DFT (r2SCAN) gives AuF [I4₁/amd] a 5d orbital population per Au atom (occupied states) of 9.5, a gold 5d band centre (filled states only, valence band top at zero) of -2.95 eV, a 2p orbital population per F atom (occupied states) of 5.6 and a fluorine 2p band centre (filled states only, valence band top at zero) of -5.35 eV.
DFT (r2SCAN) gives Mo₃Fe [Cmmm] an optical absorption per unit volume of a small spherical particle in water between 400 and 700 nm of 9.6 μm²/μm³ and an optical absorption per unit volume of a small spherical particle in water between 700 and 1350 nm of 3.5 μm²/μm³.
r²SCAN+U+rVV10 gives Pb₃MnBr₈ [C222] a DOS effective mass md* of the conduction band of 0.49 m_e, a CB effective density of states at room temperature of 8.7e+18 per cm³, an energy of the next same-spin conduction band above the lowest conduction band of 0.12 eV, an E_CBM(opposite spin) − E_CBM of 0.00 eV, a hole effective mass of 0.41 m_e and an effective hole mass for density of states calculations of 0.52 m_e.
DFT (r2SCAN) predicts that Pd₇SnBi₂As₂ [I4/mmm] has a mean Bader atomic volume of palladium of 18.3 Å^3, a mean Bader atomic volume of tin of 15.8 Å^3, a mean Bader atomic volume of bismuth of 26.4 Å^3 and a mean Bader atomic volume of arsenic of 21.0 Å^3.